Computed values

Calculations on KInO2 (P63/mmc, hexagonal) with SevenNet-0 (machine-learned potential) yield a polycrystalline shear modulus in the Voigt-Reuss-Hill approximation of 39.40 GPa, an E_Hill of 102.2 GPa, a C11 of 162.3 GPa, a C12 of 70.94 GPa, a C13 of 37.86 GPa and a C33 of 145.9 GPa.